Q: What does scalar-relativistic CCSD(T) give for an isolated P⁰–Kr⁰ atom pair (lowest electronic state found, spin-unrestricted) (remark: unlike r2SCAN's)?
A: The number of excess majority-spin electrons at a distance of 0.9 Å is 1.